| Compound | Symmetry | System | Functional | Result |
|---|---|---|---|---|
| SmCu4P2 | P42/mnm, No. 136 | - | DFT-r2SCAN | volume 14.4 Å³/atom |
| ScMn<sub>2</sub>Pd<sub>9</sub> | P4/mmm, no. 123 | - | DFT-r2SCAN | volume 15.2 Å³/atom |
| Mg3CdO4 | Cm | (11-1) surface | DFT-r2SCAN | surface energy 1.25 J/m2 |
| Mg<sub>2</sub>RuSn | P6<sub>3</sub>/mmc, no. 194 | - | DFT-r2SCAN | root-mean-square Fermi velocity 5.13 10⁵ m/s |